Relaxed structures from a DFT study of the reaction SiH3N(CH3)2* → N(CH3)2* + SiH3* on Si-terminated TaSi2(10-12) precovered with 7.9 CH3O per nm²

They can include metastable forms and reference structures, such as a clean host or a free molecule. Learned potentials proposed many of the starting structures, and made any amorphous part.

A slab (C12H36O12Si60Ta27), relaxed in rev-vdW-DF2 with the first 45 atoms held:
147
Lattice="14.3049 0 0 -4.6427 10.6756 0 0 0 25" pbc="T T F"
Si 10.787 1.638 6
Si 6.519 2.264 6.038
Si -0.298 5.197 6
Si 9.74 5.822 6.038
Si 2.923 8.755 6
Si -1.344 9.381 6.038
Si 13.721 0.529 6.488
Si 2.636 4.087 6.488
Si 5.857 7.646 6.488
Ta 8.317 0.564 6.88
Si 4.068 1.101 6.86
Ta 11.538 4.123 6.88
Si 7.289 4.66 6.86
Ta 0.454 7.681 6.88
Si 10.509 8.218 6.86
Ta 0.257 3.004 7.31
Ta 3.478 6.563 7.31
Ta 6.698 10.121 7.31
Ta 1.67 0.107 7.74
Ta 4.891 3.665 7.74
Ta 8.112 7.224 7.74
Si 9.069 3.049 7.759
Si -2.015 6.607 7.759
Si 1.205 10.166 7.759
Si 12.182 1.921 8.132
Si 1.098 5.48 8.132
Si 4.319 9.038 8.132
Si 6.761 2.045 8.581
Si 2.493 2.671 8.62
Si 9.981 5.604 8.581
Si 5.714 6.229 8.62
Si -1.103 9.162 8.581
Si 8.935 9.788 8.62
Si 9.695 0.936 9.069
Si -1.389 4.494 9.069
Si 1.831 8.053 9.069
Si 0.042 1.508 9.442
Si 3.263 5.067 9.442
Si 6.483 8.625 9.442
Ta 4.291 0.971 9.461
Ta 7.512 4.53 9.461
Ta 10.733 8.088 9.461
Ta 10.536 3.411 9.891
Ta -0.548 6.97 9.891
Ta 2.672 10.528 9.891
Ta 11.95 0.509 10.301
Si 5.05 3.47 10.324
Ta 0.86 4.076 10.292
Si 8.264 7.034 10.337
Ta 4.075 7.626 10.252
Si -2.834 10.533 10.293
Si 8.186 2.323 10.685
Si 11.399 5.896 10.697
Si 0.336 9.435 10.69
Si 12.811 3.063 11.13
Si 5.891 6.005 11.22
Si 1.68 6.64 11.239
Si 2.673 2.466 11.269
Si 9.132 9.556 11.277
Si 4.894 10.178 11.268
Si 5.657 1.389 11.7
Si -2.202 8.441 11.738
Si 8.844 4.951 11.758
Ta 0.276 1.384 12.023
Ta 3.466 4.971 11.974
Ta 6.712 8.478 11.96
Si 10.366 1.906 12.101
Si -0.723 5.454 12.187
Si 2.575 9.05 12.163
Ta 3.279 0.207 12.337
Ta 6.524 3.814 12.422
Ta 9.795 7.333 12.445
Ta 7.928 0.905 12.846
Ta 11.165 4.402 12.772
Ta 0.101 7.99 12.812
Si 12.074 0.272 12.945
Si 4.408 7.555 12.869
Si 1.077 3.844 12.976
Si -3.666 9.795 13.208
Si 4.112 2.8 13.3
Si 7.397 6.431 13.321
Si 0.878 10.344 13.447
Si 8.859 3.176 13.531
Si 12.876 2.599 13.72
Si -2.222 6.766 13.692
O 6.502 5.209 14.198
Si 2.547 5.854 14.205
Si 9.86 0.07 14.44
O 8.763 6.698 14.42
O 1.408 7.195 14.488
O 6.561 0.461 14.579
O 9.91 4.065 14.582
O 1.313 4.606 14.714
O 3.958 2.671 14.989
H 3.157 0.76 15.326
H -0.67 4.93 15.322
H 8.306 8.553 15.278
O 4.764 9.362 15.295
H 0.116 0.699 15.408
O 13.134 2.357 15.371
O -2.261 6.929 15.388
H 2.635 8.643 15.39
H 2.015 2.119 15.514
C 8.76 7.585 15.55
C 6.51 4.852 15.582
O 3.482 5.915 15.59
H 5.927 7.697 15.594
C 1.709 8.087 15.595
H -1.424 8.845 15.581
O 10.532 0.998 15.69
C 3.063 1.809 15.673
H 5.757 4.064 15.722
H 0.859 8.771 15.704
C 0.326 4.819 15.766
H 9.805 7.739 15.844
H 7.506 4.485 15.877
C 6.49 0.756 15.971
C 13.634 1.191 16.009
C 10.254 4.171 15.97
H 6.657 1.834 16.112
H 12.816 0.47 16.174
H 11.094 3.496 16.183
H 10.546 5.214 16.156
H 6.239 5.729 16.188
C -1.786 7.997 16.191
C 5.548 8.564 16.159
H 0.59 5.734 16.307
H 5.495 0.49 16.359
H 0.34 3.953 16.437
H 8.2 7.125 16.38
H 7.267 0.182 16.5
H 1.82 7.513 16.526
H 9.385 3.901 16.589
H 6.405 9.117 16.582
H 2.852 4.279 16.729
H 3.294 1.852 16.752
C 3.301 5.276 16.84
H -0.97 7.644 16.846
H -2.606 8.367 16.833
C 10.037 1.061 17.014
H -0.247 1.483 16.986
H 4.912 8.193 16.982
H 9.152 1.72 17.079
H 4.286 5.16 17.319
H 9.751 0.073 17.409
H 2.667 5.881 17.515
H 10.825 1.482 17.66
